Calculated properties

Crystal	Symmetry	Case	Functional	Remark	Cell volume per atom [A^3/atom]
ordered Ga<sub>1.5</sub>Al<sub>1.5</sub>P<sub>2</sub>N	P3m1, #156	-2.4% isotropic strain within the (11-20) plane	PBE0	-	16.3
La<sub>2</sub>STeH<sub>2</sub>	P-3m1, #164	+1% uniaxial deformation along [1-100]	r²SCAN	-	20.6
NpIr<sub>2</sub>Si<sub>2</sub>	P4/nmm, #129	+2.25% uniaxial deformation along [001]	r²SCAN	not the ground state	16.9
La<sub>4</sub>Ir<sub>3</sub>Zn	Pmm2, #25	-	GGA-PBEsol	-	23.8